Computed values

At the rev-vdW-DF2 level, Al(C₂H₅)₃ adsorbed on the C₂H₅-precovered Al-terminated Al₃Ta(110) surface (5.0 C₂H₅/nm²) (cell cross-section 1.4 nm^2) (remark: it may split as it lands) shows a Al-C bond length within the adsorbate of 1.98 Å and a C-C bond length within the adsorbate of 1.54 Å.